| Compound | System | Theory | Remark | Result |
|---|---|---|---|---|
| gas-phase reaction PH2(tBu) → PH(tBu) + H | - | a collision-limit estimate on r2SCAN-D4//PBE0-D3(BJ) | not checked against measurements | log10 of the upper limit to the high-pressure-limit rate constant (s⁻¹) at 200 °C -19.4; log10 of the upper limit to the high-pressure-limit rate constant (s⁻¹) at 300 °C -13.0; log10 of the upper limit to the high-pressure-limit rate constant (s⁻¹) at 400 °C -8.6 |
| gas-phase reaction Sc(SiMe3)Cl2 → ScCl2 + SiMe3 | - | a collision-limit estimate on ωB97M-V//PBE0-D3(BJ) | not checked against measurements | log10 of the upper limit to the high-pressure-limit rate constant (s⁻¹) at 200 °C -5.6; log10 of the upper limit to the high-pressure-limit rate constant (s⁻¹) at 300 °C -1.4; log10 of the upper limit to the high-pressure-limit rate constant (s⁻¹) at 400 °C 1.5 |
| gas-phase reaction MoCl(NMe2)4 → Mo(NMe2)4 + Cl | - | a collision-limit estimate on r2SCAN-D4//PBE0-D3(BJ) | not checked against measurements; the functionals disagree widely | log10 of the upper limit to the high-pressure-limit rate constant (s⁻¹) at 200 °C -20.1; log10 of the upper limit to the high-pressure-limit rate constant (s⁻¹) at 300 °C -13.9; log10 of the upper limit to the high-pressure-limit rate constant (s⁻¹) at 400 °C -9.6 |
| gas-phase reaction Ge(NMe2)2(OiPr)2 → Ge(NMe2)2(OiPr) + OiPr | - | a collision-limit estimate on ωB97M-V//PBE0-D3(BJ) | not checked against measurements | log10 of the upper limit to the high-pressure-limit rate constant (s⁻¹) at 200 °C -21.9; log10 of the upper limit to the high-pressure-limit rate constant (s⁻¹) at 300 °C -14.3; log10 of the upper limit to the high-pressure-limit rate constant (s⁻¹) at 400 °C -9.1 |
| the gas-phase reaction ReI4 → ReI3 + I | - | a collision-limit estimate on PBE0-D3(BJ) | not checked against measurements; a ground state's spin is unsure | log10 of the upper limit to the high-pressure-limit rate constant (s⁻¹) at 200 °C -5.6; log10 of the upper limit to the high-pressure-limit rate constant (s⁻¹) at 300 °C -1.6; log10 of the upper limit to the high-pressure-limit rate constant (s⁻¹) at 400 °C 1.2 |
| the gas-phase reaction WF2(OH)4 → WF(OH)4 + F | - | a collision-limit estimate on r2SCAN-D4//PBE0-D3(BJ) | not checked against measurements | log10 of the upper limit to the high-pressure-limit rate constant (s⁻¹) at 200 °C -36.4; log10 of the upper limit to the high-pressure-limit rate constant (s⁻¹) at 300 °C -27.2; log10 of the upper limit to the high-pressure-limit rate constant (s⁻¹) at 400 °C -20.7 |
| the gas-phase reaction VCl3(OEt) → VCl3 + OEt | - | a collision-limit estimate on CCSD(T)//PBE0-D3(BJ) | not checked against measurements; the program warned about an electronic state | log10 of the upper limit to the high-pressure-limit rate constant (s⁻¹) at 200 °C -19.5; log10 of the upper limit to the high-pressure-limit rate constant (s⁻¹) at 300 °C -12.7; log10 of the upper limit to the high-pressure-limit rate constant (s⁻¹) at 400 °C -7.9 |
| gas-phase reaction SnF4(NCMe) → SnF4 + MeCN | NCMe: acetonitrile | a collision-limit estimate on r2SCAN-D4//PBE0-D3(BJ) | not checked against measurements | log10 of the upper limit to the high-pressure-limit rate constant (s⁻¹) at 200 °C 8.5; log10 of the upper limit to the high-pressure-limit rate constant (s⁻¹) at 300 °C 10.0; log10 of the upper limit to the high-pressure-limit rate constant (s⁻¹) at 400 °C 11.0 |
| gas-phase reaction PtF6 → PtF5 + F | - | a collision-limit estimate on PBE0-D3(BJ) | not checked against measurements; the functionals disagree widely; spin-orbit coupling is treated only roughly | log10 of the upper limit to the high-pressure-limit rate constant (s⁻¹) at 200 °C -4.4; log10 of the upper limit to the high-pressure-limit rate constant (s⁻¹) at 300 °C -0.4; log10 of the upper limit to the high-pressure-limit rate constant (s⁻¹) at 400 °C 2.3 |
| the gas-phase reaction ZnMe2(PMe3) → ZnMe2 + PMe3 | - | a collision-limit estimate on PBE0-D3(BJ) | not checked against measurements | log10 of the upper limit to the high-pressure-limit rate constant (s⁻¹) at 200 °C 13.0 |
| gas-phase reaction SiH3(iPr) → SiH3 + iPr | - | a collision-limit estimate on ωB97M(2)//PBE0-D3(BJ) | not checked against measurements | log10 of the upper limit to the high-pressure-limit rate constant (s⁻¹) at 200 °C -19.0; log10 of the upper limit to the high-pressure-limit rate constant (s⁻¹) at 300 °C -12.4; log10 of the upper limit to the high-pressure-limit rate constant (s⁻¹) at 400 °C -7.8 |
| gas-phase reaction BBr → B + Br | - | a collision-limit estimate on CCSD(T)//PBE0-D3(BJ) | not checked against measurements | log10 of the upper limit to the high-pressure-limit rate constant (s⁻¹) at 200 °C -30.9; log10 of the upper limit to the high-pressure-limit rate constant (s⁻¹) at 300 °C -22.8; log10 of the upper limit to the high-pressure-limit rate constant (s⁻¹) at 400 °C -17.1 |
| the gas-phase reaction BiMe → Bi + Me | - | a collision-limit estimate on ωB97M-V//PBE0-D3(BJ) | not checked against measurements | log10 of the upper limit to the high-pressure-limit rate constant (s⁻¹) at 200 °C -3.0; log10 of the upper limit to the high-pressure-limit rate constant (s⁻¹) at 300 °C 0.3; log10 of the upper limit to the high-pressure-limit rate constant (s⁻¹) at 400 °C 2.6 |
| gas-phase reaction In(NEt2) → In + NEt2 | - | a collision-limit estimate on PBE0-D3(BJ) | not checked against measurements; spin-orbit coupling is treated only roughly | log10 of the upper limit to the high-pressure-limit rate constant (s⁻¹) at 200 °C -9.0; log10 of the upper limit to the high-pressure-limit rate constant (s⁻¹) at 300 °C -4.5; log10 of the upper limit to the high-pressure-limit rate constant (s⁻¹) at 400 °C -1.4 |
| gas-phase reaction Al(NEt2)3 → Al(NEt2)2 + NEt2 | - | a collision-limit estimate on ωB97M(2)//PBE0-D3(BJ) | not checked against measurements | log10 of the upper limit to the high-pressure-limit rate constant (s⁻¹) at 200 °C -21.8; log10 of the upper limit to the high-pressure-limit rate constant (s⁻¹) at 300 °C -14.4; log10 of the upper limit to the high-pressure-limit rate constant (s⁻¹) at 400 °C -9.2 |
| the gas-phase reaction Sn(OSiMe3)4 → Sn(OSiMe3)3 + OSiMe3 | - | a collision-limit estimate on ωB97M-V//PBE0-D3(BJ) | not checked against measurements | log10 of the upper limit to the high-pressure-limit rate constant (s⁻¹) at 200 °C -24.0; log10 of the upper limit to the high-pressure-limit rate constant (s⁻¹) at 300 °C -16.2; log10 of the upper limit to the high-pressure-limit rate constant (s⁻¹) at 400 °C -10.8 |